DFT results

[r²SCAN on r²SCAN+rVV10 geometries] monoclinic ZrO2(-111) hydroxylated to 4.5 bridged OH groups/nm², surface Zr atom (bonded to 6 O, and to As of the adsorbate; 1.6 Å below the adsorbate-free surface's top heavy atom) beside intact adsorbed AsH3, θ = 0.75 nm⁻²: Zr Bader charge (ground state) = 2.61 e, Q_Bader of Zr (final state, incl. core-hole charge) = 2.65 e
[r²SCAN] Zr interstitial in a-Ni50Zr50, initially placed in the largest voids and relaxed, averaged over sites (remark: a learned potential made the glass): net Bader charge on Zr at the saddle point of the lowest-barrier jump = 0.84 e, Bader atomic volume of Zr at the saddle point of the lowest-barrier jump = 17.5 Å^3, magnetic moment of Zr at the saddle point of the jump with the lowest migration barrier = 0 μB, distance between Zr and the closest neighboring atom at the saddle point of the lowest-barrier jump = 2.48 angstrom